Computed values

[GGA-PBEsol] Rb2Al2PbSn (P4mm) (remark: doubtful): density of electronic states g(E) within roughly 0.2 eV on either side of the Fermi level = 0.168 states/eV per atom
[HSE] Ba2MnP2O8 (C2/m), biaxial ε∥ = -1.6%, (001) plane: total magnetic moment per atom = 0.38 μB/atom